## In7 Si2 (space group P21/c, no. 14)
r2SCAN results
net spin moment: 0.00 μ_B/atom

## Mg1 S4 Sb2 (space group Pnma, no. 62), light: 520, lifetime: 1, gap: HSE06, bands: semilocal
AMSET (on r2SCAN's bands) results
electron mobility in the cell: 37.0 cm2/V·s
hole mobility in the cell: 11.1 cm2/V·s

## Co1 Pd1 Sr1 (space group P4/nmm, no. 129)
r2SCAN results
maximum on-site magnetic moment: 2.00 μB
spontaneous magnetization: 0.00 T
Fermi-level spin polarization magnitude: 0.00 %
energy change from FM to the most stable non-FM ordering: -6 meV per magnetic atom

## chalcopyrite lithium indium sulfide (space group I-42d, no. 122)
r2SCAN+rVV10 results
net spin moment: 0.00 μ_B/atom

## tungsten digermanide (WGe2) (space group I4/mmm, no. 139), (001) face
r2SCAN results
vacuum work function: 4.58 eV

## Au3AlO4 (space group P-1)
HSE06 results
calculated band-gap energy: 0.45 eV

## Ge1 Sc3 (space group P21/m, no. 11)
r2SCAN results
remark: the magnetic order is undecided
net spin moment: 0.24 μ_B/atom

## La1 N3 W2 (space group Cmmm, no. 65)
r2SCAN results
E_form: -0.98 eV atom⁻¹

## Ba1 Mn2 N2 (space group C2/c, no. 15)
r2SCAN results
V/N: 14.9 Å3/atom

## Sr3RuIO9 (space group R-3)
r2SCAN results
E_form: -1.87 eV atom⁻¹

## As1 F1 Ti2 (space group P4mm, no. 99)
r2SCAN+rVV10 results
net spin moment: 0.10 μ_B/atom

## Al2 C3 Nb1 (space group P-3m1, no. 164)
r2SCAN+rVV10 results
D_calc: 4.53 g/cm^3
decomposition energy (negative if stable): 163 meV/atom
cohesive energy of the solid: 6.42 eV atom⁻¹
DOS(EF): 0.32 per eV per atom